Computed values

Task: estimate the SevenNet-l3i5 (machine-learned potential) result for Cu₂Pb₃Se₂Te₃ (No. 160) (remark: without LO-TO splitting).
Answer: highest phonon wavenumber at q = 0 (without LO–TO splitting) 143 cm^-1